Calculated properties

## MoMnAl (I4mm)
HSE06 results
calculated band gap: 0.00 eV

## Rb2TlPO4 (Imm2)
HSE06 results
calculated band gap: 5.05 eV

## ordered Na₀.₅K₀.₅Se₀.₅S₀.₅ (#156)
HSE06 results
calculated band gap: 1.63 eV

## Cu₆Si₂N (#225)
r²SCAN results
calculated band gap: 0.00 eV

## SnSi3Ge4 (P3m1), at 1.5 GPa
optB88-vdW results
calculated band gap: 0.00 eV

## RuGa₂ (#70), under 9 GPa pressure
HSE03 results
calculated band gap: 0.48 eV
measured: RuGa2 (Fddd) at ambient pressure: band gap 0.42 eV

## KTaO3 (R-3)
LDA results
calculated band gap: 4.60 eV
measured: KTaO3 (Pm-3m): band gap 3.5 eV (n-type)

## ordered In₀.₅Ga₀.₅YN₂ (#160), uniaxially strained by +3.6% along [112̄0]
LDA results
calculated band gap: 0.69 eV

## ordered Mg₀.₂₅Zn₀.₇₅S₀.₆₂₅Se₀.₃₇₅ (#156), keeping the Cd₂Zn₆S₅Se₃ lattice
RS-DDH results
calculated band gap: 3.00 eV

## MgAgCl₃ (#148), under biaxial strain of +1.5% in the (0001) plane
r2SCAN0 results
calculated band gap: 5.63 eV

## SnBi4Se7 (P-3m1), on the lattice of SnBi4S7
HSE06 results
calculated band gap: 0.36 eV

## half-Heusler YNiSb
LDA (VWN) results
calculated band gap: 0.29 eV